Simulation summary

* α-cristobalite SiO2(101) with 4.9 single silanols per nm², reaction O-H* + ZnMe2 → O-ZnMe* + CH4 (first ligand exchange), 1.63 nm² cell: r2SCAN+rVV10 (remark: this method missed its lab check on barriers) activation energy from the adsorbed state 0.57 eV, ΔE‡ relative to separated reactants -0.01 eV, reverse barrier height measured from the adsorbed product state 1.51 eV, overall barrier for reaction and desorption, taken as the largest uphill energy difference from any earlier to any later state 0.57 eV